TiCu2Al3 (P4/mmm) / r2SCAN / atomic volume 14 A^3/atom
As4 Co1 Mn1 (P2/m) / PBEsol / atomic volume 15 A^3/atom